{"compound": "KHSeO₃", "space_group": "P1̄", "method": "HSE06 hybrid DFT", "energy of formation [eV per atom]": -1.21, "experiment": "KHSeO3 (phase not stated): formation enthalpy -773.49 kJ/mol (polycrystal, 298.15 K, solution calorimetry)"}
{"compound": "LiSbS2", "space_group": "R-3", "system": "Zn substituting for Li, 16.7% Zn", "method": "r2SCAN meta-GGA", "lattice constant a [Å]": 14.11, "lattice constant c [Å]": 9.301, "mean distance from the doped site to its 6 nearest neighbours [Å]": 2.728, "change in volume per atom [%]": 0.584}
{"compound": "CrAu12In3", "space_group": "P4/mmm", "system": "Cd substituting for In (site 1 of 2), 1 in 6", "method": "DFT (PBEsol)", "density of states within about 0.4 eV of the Fermi level [states/eV per atom]": 0.377, "spin polarisation near the Fermi level [%]": 0.12, "net spin moment of the cell [μB]": 8.359, "largest spin moment on one atom [μB]": 3.745}
{"compound": "TiSi", "space_group": "Cmmm", "system": "(100) surface, 16.2 Å film", "method": "r2SCAN meta-GGA", "mean distance to the nearest neighbour [Å]": 2.624, "distance between the film's outermost nuclei [Å]": 14.61, "shortest distance between two atoms [Å]": 2.600}
{"compound": "(110)-oriented Fr₂KAlCl₆ surface", "space_group": "Fm3̄m", "system": "11.2 Å thick", "method": "GAM", "computed band gap [eV]": 3.93}
{"compound": "BeAg2SiTe3Se", "space_group": "P1", "method": "r2SCAN meta-GGA", "energy of formation [eV per atom]": -0.26}
{"compound": "V₃Al", "space_group": "Pm3̄n", "system": "In incorporated on the Al sublattice (In_Al), on 1 of 8 sublattice sites", "method": "HSE06 hybrid DFT", "substitution energy [eV]": 0.54}
{"compound": "(112̄0)-oriented La₂YSc surface", "space_group": "R3m", "system": "3.5 Å thick", "method": "BLYP", "work function [eV]": 1.58}